[r2SCAN+rVV10//rev-vdW-DF2] AlCl overlayer on Rh(100), 1.16 nm² cell (remark: not checked against measurements): mean adsorption energy per adsorbate (negative if bound) (0.9 per nm²) = -4.38 eV, mean adsorption energy per adsorbate (negative if bound) (6.9 per nm²) = -4.53 eV, mean adsorption energy per adsorbate (negative if bound) (8.6 per nm²) = -4.45 eV, mean adsorption energy per adsorbate (negative if bound) (10.3 per nm²) = -4.28 eV, mean adsorption energy per adsorbate (negative if bound) (11.2 per nm²) = -4.04 eV
[r2SCAN+rVV10//rev-vdW-DF2] CH3 adlayer on Al-terminated D0_23 ZrAl3(110), 1.47 nm² cell (remark: not checked against measurements; the surface itself rearranges; at best metastable in rev-vdW-DF2; may be far too high, as forms that rebuild the surface were set aside): mean adsorption energy per adsorbate (negative if bound) (12.2 per nm²) = -1.42 eV
[rev-vdW-DF2] an adlayer of NO on Al/Cu-terminated θ-CuAl2(101), 1.41 nm² cell (remark: not checked against measurements; the surface itself rearranges; at best metastable in rev-vdW-DF2): mean adsorption energy per adsorbate (negative if bound) (2.8 per nm²) = -3.07 eV, mean adsorption energy per adsorbate (negative if bound) (7.1 per nm²) = -2.70 eV, mean adsorption energy per adsorbate (negative if bound) (8.5 per nm²) = -2.33 eV
[RPBE//rev-vdW-DF2] an adlayer of CO on Al/Ru-terminated RuAl(110), 1.01 nm² cell (remark: not checked against measurements): mean adsorption energy per adsorbate (negative if bound) (1.0 per nm²) = -1.89 eV, mean adsorption energy per adsorbate (negative if bound) (3.9 per nm²) = -1.91 eV, mean adsorption energy per adsorbate (negative if bound) (5.9 per nm²) = -1.89 eV, mean adsorption energy per adsorbate (negative if bound) (7.9 per nm²) = -1.82 eV, mean adsorption energy per adsorbate (negative if bound) (8.9 per nm²) = -1.66 eV, mean adsorption energy per adsorbate (negative if bound) (9.9 per nm²) = -1.52 eV